Calculated properties

formula; symmetry; case; theory; result; measured
Ti3Si; Pm-3m; -; DFT-r2SCAN; "lattice parameter a 3.960 Å; density 4.591 g cm⁻³; mean nearest-neighbor separation 2.800 Å"; -
AlB2N2P; I-4m2; -1.5% uniaxial strain along [110]; DFT-r2SCAN; "lattice parameter a 2.964 Å; unit-cell parameter c 12.68 Å; density 3.208 g cm⁻³; mean nearest-neighbor separation 1.768 Å; min. B–1NN distance 1.713 Å; longest B–X distance (X = first-shell neighbor) 1.902 Å"; -
PtTa; P4/mmm; -; DFT-PBEsol; "lattice parameter a 2.790 Å; unit-cell parameter c 4.078 Å; density 19.67 g cm⁻³; mean nearest-neighbor separation 2.790 Å"; -
AlZnAu2Mg; P3m1; -; DFT-r2SCAN; "lattice parameter a 4.446 Å; unit-cell parameter c 5.248 Å; density 9.437 g cm⁻³; mean nearest-neighbor separation 2.562 Å"; -
Al4BAs3Sb2; R3m; at 0.5 GPa; DFT-r2SCAN; "lattice parameter a 4.040 Å; unit-cell parameter c 49.94 Å; density 4.143 g cm⁻³; mean nearest-neighbor separation 2.408 Å; min. As–1NN distance 2.074 Å; longest As–X distance (X = first-shell neighbor) 2.466 Å"; -
Mg3NiPd2; P4/mmm; -; DFT-r2SCAN; "lattice parameter a 3.040 Å; unit-cell parameter c 9.757 Å; density 6.342 g cm⁻³; mean nearest-neighbor separation 2.681 Å; average distance d_avg from Ni to the 12 nearest atoms 2.771 Å"; -
BaSrAl4S4Se4; C222; -; DFT-r2SCAN; "lattice parameter a 6.090 Å; cell parameter along the b axis 11.00 Å; unit-cell parameter c 11.10 Å; density 3.470 g cm⁻³; mean nearest-neighbor separation 2.439 Å; min. Ba–1NN distance 3.309 Å"; -
Ga3Ni2Co; P4/mmm; at 2 GPa; DFT-r2SCAN; "lattice parameter a 2.804 Å; unit-cell parameter c 8.900 Å; density 9.147 g cm⁻³; mean nearest-neighbor separation 2.471 Å; min. Co–1NN distance 2.464 Å; longest Co–X distance (X = first-shell neighbor) 2.464 Å"; -
orthorhombic ZrCaO3; Pnma; -; DFT-r2SCAN; "lattice parameter a 5.771 Å; cell parameter along the b axis 8.013 Å; unit-cell parameter c 5.579 Å; density 4.617 g cm⁻³; mean nearest-neighbor separation 2.144 Å"; a = 4.02 Å (perovskite, on the paper's own axes), density 4.621 g/cm³ (perovskite type, X-ray cell volume)
φ-In2Ag; I4/mcm; -1.5% biaxial strain in the (110) plane; DFT-r2SCAN; "lattice parameter a 6.883 Å; unit-cell parameter c 5.650 Å; density 8.382 g cm⁻³; mean nearest-neighbor separation 2.917 Å; min. Ag–1NN distance 2.825 Å; longest Ag–X distance (X = first-shell neighbor) 2.988 Å"; unstrained In2Ag (CuAl2 type, I4/mcm): a = 6.883, c = 5.615 Å
GaCuMg2Se4; I-42m; +0.8% uniaxial strain along [110]; DFT-r2SCAN; "lattice parameter a 5.802 Å; unit-cell parameter c 11.45 Å; density 4.289 g cm⁻³; mean nearest-neighbor separation 2.466 Å; min. Mg–1NN distance 2.558 Å; longest Mg–X distance (X = first-shell neighbor) 2.561 Å"; -
InTa3; P4/mmm; -; DFT-r2SCAN; "lattice parameter a 3.432 Å; unit-cell parameter c 6.355 Å; density 14.59 g cm⁻³; mean nearest-neighbor separation 2.868 Å"; -